First-principles data

compound & space group & system & method & result \\
\hline
beta-gallium sesquioxide & C2/m & complex of an O-site vacancy and N on the O site, charge +2, spin 1/2, on the O site with 4 Ga at a mean 2.01 Å and the O site with 3 Ga at a mean 1.87 Å, about C1 symmetry, nucleus: O with 3 Ga at 1.84 to 1.96 Å, 2.96 Å from the atom with the most spin & hybrid DFT (HSE06) & ¹⁷O isotropic hyperfine coupling constant -4.47 MHz; electron–nuclear dipolar coupling constant T for ¹⁷O (A∥ = A$_{iso}$ + 2T) -4.23 MHz; ¹⁷O NQCC 6.14 MHz; asymmetry parameter of the electric-field-gradient (EFG) tensor 0.03; N↑ − N↓ in the atom's Voronoi cell 0.023 electrons; s contribution to the site's PAW-sphere spin magnetisation 0.001 electrons \\
alpha-quartz silicon(IV) oxide & P3$_2$21 & complex of Ga on the Si site and C on the O site, charge -1, spin 1, about C1 symmetry, nucleus: O with 2 Si at 1.62 to 1.63 Å, 2.75 Å from the atom with the most spin & DD-PBE0 on HSE06 geometries & ¹⁷O isotropic hyperfine coupling constant -1.60 MHz; electron–nuclear dipolar coupling constant T for ¹⁷O (A∥ = A$_{iso}$ + 2T) -1.55 MHz; ¹⁷O NQCC -5.04 MHz; N↑ − N↓ in the atom's Voronoi cell 0.021 electrons \\